| crystal | space group | functional | remark | energy of formation [eV per atom] | experiment |
|---|---|---|---|---|---|
| NbWCN | Pmma, #51 | r2SCAN | - | -0.52 | - |
| SnHf₂C MAX phase | - | PBEsol | - | -0.85 | - |
| ZnPdRhGe | P4mm, #99 | PET-OMat-S (machine-learned potential) | - | -0.42 | - |
| ZrKF₅ | Immm, #71 | SevenNet-0 (machine-learned potential) | - | -3.46 | - |
| ordered KNa₀.₂₅Li₀.₇₅S₀.₅Se₀.₅ | Fmm2, #42 | LDA | - | -1.27 | - |
| SnMnF₆ | Fm3̄m, #225 | PBEsol | not the ground state | -2.42 | - |
| PtV₄ | R3̄m, #166 | r2SCAN+SOC | - | -0.33 | - |
| AuPdPtMg | Pmmm, #47 | LDA | - | -0.54 | - |
| anatase TiO2 | I41/amd | RPA@r2SCAN | - | -3.19 | formation enthalpy = -939.7 kJ/mol (anatase, 298 K) |
| CuNb | P6₃/mmc, #194 | r2SCAN | - | 0.56 | - |
| ZnNi₂Mo | P4/mmm, #123 | PBEsol | - | -0.16 | - |
| ordered Hf₀.₅Zr₀.₅Zn | P4mm, #99 | LAK | - | -0.15 | - |
| Pt₂Mo | Fd3̄m, #227 | PBEsol | - | 0.16 | - |
| Mg2CdPd3Zn2 | Immm | mBEEF | - | -0.58 | - |
| Hg₃SSe₂ | Cc, #9 | PET-MAD-S 1.6 (machine-learned potential) | - | -0.25 | - |
| ScRuGa | Cmcm | MACE-MPA-0 (machine-learned potential) | - | -0.58 | - |
| GaCs₄I₅ | I4, #79 | PET-MAD-S 1.6 (machine-learned potential) | - | -1.58 | - |
| RhMoNb₆ | Cmmm, #65 | r2SCAN | - | -0.19 | - |
| Al₄AsTe₃ | I4/mmm, #139 | optPBE-vdW | - | -0.23 | - |
| HfLuN | P6̄m2, #187 | LDA | - | -1.40 | - |
| TaMo₂TiSi₄ | Pmm2, #25 | PBEsol | - | -0.40 | - |
| NbSi₃CGe₃ | R3m, #160 | PBEsol | - | 0.21 | - |
| ordered V₅In₀.₅Ga₀.₅ | C2/m, #12 | r2SCAN | - | -0.06 | - |
| ordered Ba₀.₅Sr₀.₅FeC₃ | Fm3̄m, #225 | HSE06 | doubtful | 1.73 | - |
| CaPtH2 | R-3m | RPA@r2SCAN | - | -0.56 | - |
| Lu2TaNbSe8 | P2 | BEEF-vdW | - | -1.00 | - |
| LiTlTiF6 | P312 | r2SCAN | - | -3.24 | - |
| VP | P-6m2 | OFR2 | doubtful: it includes the strain energy of another functional's geometry | -0.83 | VP (P63/mmc): formation enthalpy = -255.2 kJ/mol (298 K) |
| WTi4 | C2/m | OFR2 | doubtful: it includes the strain energy of another functional's geometry | 0.02 | - |
| GaGe2Sb | I-42d | PET-OMat-S (machine-learned potential) | - | 0.02 | - |
| CuCdOS | P4/nmm, #129 | LDA | doubtful: it includes the strain energy of another functional's geometry | -0.55 | - |
| Pd₅MgTe | P4/mmm, #123 | PET-OMat-S (machine-learned potential) | - | -0.46 | - |